Within PET-OMAD-S (machine-learned potential), a (11-20) slab of trigonal ScAlN2 (space group P3m1, #156) (film 6.7 angstroms in thickness) is found to have a surface energy of 1.54 J/m².
Within GGA-PBE, a (11-20) slab of rhombohedral Zn2STe (space group R3m, #160) (film 8.1 angstroms in thickness) (remark: doubtful: it includes the strain energy of another functional's geometry) is found to have a surface energy of 0.20 J/m².
The (100) surface of CeMn2Ge2 (space group I4/mmm) (3.9 Å film) was studied in PET-OMat-S (machine-learned potential), where its surface energy equals 1.46 J/m².
The (11-20) surface of CuPt-ordered GaAlAs2 (space group R3m) (6.1 Å film) was studied in GGA-PBE, where its surface energy equals 0.68 J/m².
The (11-20) surface of O3-NaCoO2 (space group R-3m) (8.7 Å film) was studied in LDA (remark: doubtful: it includes the strain energy of another functional's geometry), where its surface energy equals 2.04 J/m².
The (010) surface of RuNiGe2 (space group Pmn21) (5.7 Å film) was studied in SevenNet-l3i5 (machine-learned potential), where its surface energy equals 1.71 J/m².
A (110) slab of orthorhombic Ti3CoPd2Ge3 (space group Amm2, #38) (film 5.3 angstroms in thickness) was studied in r²SCAN (remark: doubtful: it includes the strain energy of another functional's geometry), where its surface energy equals 1.94 J/m².
A (001) slab of orthorhombic Mn2CoO3 (space group Immm, #71) (film 13.4 angstroms in thickness) was studied in GGA-PBEsol, where its surface energy equals 1.41 J/m².
Within SCAN, a (110) slab of inverse Heusler Mn2CoAl (space group F-43m, #216) (film 8.0 angstroms in thickness) (remark: doubtful: it includes the strain energy of another functional's geometry) is found to have a surface energy of 1.91 J/m².
Within r²SCAN, a (11-20) slab of rhombohedral NiAl6 (space group R-3m, #166) (film 5.6 angstroms in thickness) (remark: doubtful: it includes the strain energy of another functional's geometry) is found to have a surface energy of 1.22 J/m².
A (10-10) slab of hexagonal molybdenum mononitride (MoN) (space group P63/mmc, #194) (film 5.0 angstroms in thickness) was studied in r²SCAN (remark: doubtful: it includes the strain energy of another functional's geometry), where its surface energy equals 2.06 J/m².
Within GGA-PBE, the (110) surface of zinc-blende AlP (space group F-43m) (11.6 Å film) is found to have a surface energy of 0.90 J/m².